Compound  Case  Theory  Remark  Result
adsorbed BCl3 on amorphous SiO2 at an OH coverage of 4.1 groups per nm²  coverage 0.69 per nm², intact  HSE06-D3//r2SCAN+rVV10  the same calculation in r2SCAN+rVV10 missed its lab check; one small patch, and a learned potential made the glass; the surface is metastable, as it has a lower form  energy of adsorption, negative when adsorption is favorable -0.87 eV
HfCp2Cl2 adsorbed on bare Ru(0001)  coverage 0.99 per nm², intact  rev-vdW-DF2  the same calculation in r2SCAN+rVV10 missed its lab check; at best metastable, as a reacted form is lower in r2SCAN+rVV10  energy of adsorption, negative when adsorption is favorable -1.75 eV
N2O adsorption on Ge(100)-2×1 with a single Cl on each atom of every dimer  coverage 0.78 per nm², intact  HSE06-D3//r2SCAN+rVV10  not checked against measurements  energy of adsorption, negative when adsorption is favorable -0.21 eV
TiCp2Me2 adsorbed on hydroxylated α-Al2O3(0001), with 15.3 bridging OH per nm²  coverage 0.73 per nm², intact  RPBE-D3//r2SCAN+rVV10  not checked against measurements  energy of adsorption, negative when adsorption is favorable -0.89 eV
octafluorocyclobutane adsorbed on Si(100)-(2×1), with one F on each dimer atom  coverage 0.85 per nm², intact  r2SCAN+rVV10  not checked against measurements  energy of adsorption, negative when adsorption is favorable -0.41 eV
GeH4 on defective single-layer MoS2 (unsupported), with 1 in 16 S sites of the top S layer vacant  coverage 0.72 per nm², intact  r2SCAN+rVV10  not checked against measurements  energy of adsorption, negative when adsorption is favorable -0.22 eV
Mo(110) with adsorbed PF3  -  optB88-vdW//rev-vdW-DF2  the same calculation in rev-vdW-DF2 missed its lab check  E_ad (negative = bound) -1.53 eV; formation energy relative to HF(g), PH3(g) and H2(g) -3.07 eV
acetone adsorbed on hydroxylated monoclinic HfO2(-111), with 2.3 terminal OH and 2.3 bridging OH per nm²  coverage 0.76 per nm², intact  rev-vdW-DF2//r2SCAN+rVV10  not checked against measurements; a bond of the surface opens  energy of adsorption, negative when adsorption is favorable -1.10 eV
HNMe2 adsorbed on bare GaN(10-10)  coverage 1.01 per nm², intact  HSE06-D3//r2SCAN+rVV10  not checked against measurements  energy of adsorption, negative when adsorption is favorable -2.01 eV
SiCl2 on Si-precovered Rh(111) (15.9 Si/nm²)  1.01 nm² cell  RPBE//rev-vdW-DF2  the same calculation in rev-vdW-DF2 missed its lab check on clean surfaces  E_ad (negative = bound) -1.12 eV; adsorption energy difference from the bare surface (positive if weaker) 1.41 eV
β-Si3N4(0001) with 6.0 F and 6.0 NH per nm² and adsorbed SiHCl3  coverage 0.67 per nm², intact  RPBE-D3//r2SCAN+rVV10  not checked against measurements  energy of adsorption, negative when adsorption is favorable -0.38 eV
atomic I adsorbed on Si-terminated NbSi2(10-12)  -  rev-vdW-DF2  this method missed its lab check  E_ad (negative = bound) -2.82 eV; formation energy with HI(g) and H2(g) as reference states -1.69 eV